r2SCAN run on (101) tetragonal MgTiN₂ surface in I4₁/amd, outermost layer MgN, subsurface TiN finished: outer atoms move out from slab middle (N) = -0.04 Å, outer atoms move out from slab middle (Mg) = -0.03 Å
r2SCAN+rVV10 run on (110) orthorhombic CdSb₂ surface in Pna2₁, outermost layer Cd, subsurface CdSb₂, from the bulk band edges finished: electron affinity = 3.5 eV
r2SCAN run on Li4SrP2 in R-3m, self-trapped electron (remark: no self-trapped carrier was found) finished: trapping energy = 0.00 eV
HSE06 run on orthorhombic Y₃AlO₆ in Cmc2₁, Vac_Y center, Wyck. 8b, frac. coords. 0.19 0.39 0.04 finished: transition level above valence band (-1/-3) = 1.96 eV, transition level below conduction band (-1/-3) = 4.12 eV
r2SCAN run on (001) monoclinic Sc₅SiSe₅ surface in C2/m, outermost layer half a layer of Se, subsurface ScSe finished: surface energy = 0.7 J/m2
HSE06 run on orthorhombic CaB₄S₇ in Pmn2₁, S_B center, Wyck. 4b, frac. coords. 0.12 0.67 0.37 (remark: further charges may be stable) finished: transition level above valence band (+3/+1) = 0.55 eV, transition level below conduction band (+3/+1) = 3.22 eV, transition level above valence band (+1/0) = 1.36 eV, transition level below conduction band (+1/0) = 2.42 eV, transition level above valence band (0/-1) = 1.54 eV, transition level below conduction band (0/-1) = 2.23 eV
r2SCAN with HSE06 band edges run on NdMoO4Br in P-1, Mn on Mo's site, site 2i at 0.23 0.82 0.13 finished: zero phonon line (electron capture at charge 0) = 2.16 eV, relaxation energy (electron capture at charge 0) = 0.89 eV, mean phonon energy (electron capture at charge 0) = 79 meV, lower bound on the Huang Rhys factor (electron capture at charge 0) = 11.1, classical barrier to nonradiative capture (electron capture at charge 0) = 0.45 eV, emission peak if radiative (electron capture at charge 0) = 1.27 eV
r2SCAN run on hexagonal SrTa₄O₁₁ in P6₃22 finished: calculated least direct gap = 4.16 eV, calculated band gap with spin-orbit coupling = 3.84 eV
r2SCAN with HSE06 band edges run on alpha-silicon nitride, Vac_Si center, Wyckoff 6c, x = 0.08, y = 0.51, z = 0, in the chemical potential limit that most favors the defect (remark: further charges may be stable) finished: formation energy with Fermi level at valence band top (charge -2) = 12.86 eV, formation energy with Fermi level at valence band top (charge -3) = 16.42 eV, formation energy with Fermi level at valence band top (charge -4) = 20.49 eV
r2SCAN run on (011̄2) rhombohedral SnVO₂ surface in R3̄m, outermost layer O, subsurface SnV finished: outer atoms move out from slab middle (O) = -0.24 Å
HSE06 run on (110) cubic Ba₂CePtO₆ surface in Fm3̄m, outermost layer 2 O, subsurface Ba₂CePtO₂, from the bulk band edges finished: electron affinity = 3.5 eV
r2SCAN run on (110) orthorhombic ordered W₀.₂₅Mo₀.₇₅ surface in Cmcm, outermost layer 2 Mo, subsurface WMo finished: surface energy = 3.2 J/m2
r2SCAN with HSE06 band edges run on Zn4V2O9 in P21, interstitial O, in the growth that favours it most finished: formation energy with Fermi level in mid gap = 2.44 eV
r2SCAN run on Ag2MgSiS4 in I-4, (110) surface, ending in half a plane of AgMg over S, from the bulk band edges finished: electron affinity = 4.1 eV
r2SCAN with HSE06 band edges run on Y3CuSiS7 in P63, P on Si's site (remark: further charges may be stable) finished: zero phonon line (hole capture at charge -3) = 2.50 eV, relaxation energy (hole capture at charge -3) = 0.53 eV, emission peak if radiative (hole capture at charge -3) = 1.97 eV, emission width at 300 K (hole capture at charge -3) = 0.41 eV
r2SCAN with HSE06 band edges run on orthorhombic Na₂LuMoO₄(PO₄) in Ibca, Vac_O center, 16f (0.24, 0.01, 0.57), growth conditions giving the lowest defect formation energy (remark: further charges may be stable) finished: formation energy with Fermi level at valence band top (charge +2) = -5.35 eV, formation energy with Fermi level at valence band top (charge 0) = 1.82 eV